adsorbate-free GaAs(110), etch step *GaCl2 + Cl2(g) → *GaCl2-Cl + Cl (on 1 As), where Cl is shared with Ga (Cl2 splitting its Cl-Cl bond; once the site has reacted with 2 Cl2), lateral cell size: 1.35 nm² by r2SCAN+rVV10 (remark: the molecule first splits at other atoms; the saddle covers only a later part of the step; charges from the smooth valence density) → overall Bader (AIM) charge on the atoms of gas-phase origin at the TS geometry -1.05 e
α-cristobalite SiO2(101) with 4.9 F per nm², etch step (*O)3SiF + CF3(g) → (*O)2SiF(CF3) + *O• (CF3• breaking the Si-O back bond, from the Si side), 1.63 nm² cell by r2SCAN+rVV10 (remark: charges from the smooth valence density) → overall Bader (AIM) charge on the atoms of gas-phase origin at the TS geometry -0.73 e, sum of the Bader charges of the atoms from the gas phase (products adsorbed) -0.72 e
clean GaP(110) surface, reaction GaCl3(g) → GaCl2* + Cl* (dissociative adsorption; GaCl2 goes to the P atom and Cl to the Ga atom) at two bonded surface atoms (bare Ga and bare P), computational cell spanning 1.25 nm^2 by r2SCAN+rVV10 (remark: charges from the smooth valence density) → Bader charge summed over the atoms from the gas phase, transition state -0.42 e, summed Bader charge of the atoms from the gas phase in the adsorbed-product state -0.48 e
clean InP(110) surface, reaction H2S(g) → SH* + H* (dissociative adsorption; SH goes to the In atom and H to the P atom) at two top atoms that face each other across a trough (bare In and bare P), computational cell spanning 1.47 nm^2 by r2SCAN+rVV10 (remark: charges from the smooth valence density) → Bader charge summed over the atoms from the gas phase, transition state -0.21 e, summed Bader charge of the atoms from the gas phase in the adsorbed-product state -0.89 e